rev-vdW-DF2 predicts that ZnHg2Se3 (P1) has a direction-averaged hole mass m_h (harmonic mean) of 0.694 m₀.

DFT (r2SCAN) predicts that In2AlTe4 (indium aluminum telluride) (I-42m, no. 121) (remark: doubtful: it relaxed to a cell whose proportions differ from the given one's by over 8%) has a formation enthalpy of -0.4 eV per atom.

DFT (r2SCAN) gives Hf5ZrSi3 (hafnium zirconium silicide) (Amm2, no. 38) a density of states within about 0.4 eV of the Fermi energy of 0.505 states/eV per atom, a Hill-averaged shear modulus G_H of 90.15 GPa, a Hill-averaged Young's modulus of 223.6 GPa, an enthalpy of mixing ΔH_mix from the P-62m end members Hf2Si and Zr2Si of -13.16 meV atom⁻¹, a ν_H of 0.240 and a longitudinal sound speed in the polycrystalline material of 5.042 km s⁻¹.

SCAN+rVV10 predicts that the (100) surface of SrCaZnP2 (Cmc21) (8.2 Å film) (remark: doubtful: it includes the strain energy of another functional's geometry) has a surface formation energy of 1.2 J m-2.

r²SCAN+SOC gives a Zn dopant on a Li site (ZnLi) in NaLiPo (P4/nmm, no. 129) (1 in 8) a substitutional energy of 2.3 eV.

SevenNet-l3i5 (machine-learned potential) predicts that a F dopant on an O site (FO) (next to 2 Ge and 1 Pd) in a sheet of Pd2GeO6 (1 in 30) has a substitutional energy of -1.7 eV.

r²SCAN+SOC predicts that HfZr4TiN6 (hafnium zirconium titanium nitride) (Pm, no. 6) has a density of states within about 0.4 eV of the Fermi energy of 0.342 states/eV per atom.

r²SCAN+rVV10 predicts that a Pt dopant on a Ni site (PtNi) in intermetallic NiGa5 (I4/mcm, no. 140) (1 in 4) (remark: doubtful) has a density of states within about 0.4 eV of the Fermi energy of 0.210 states/eV per atom.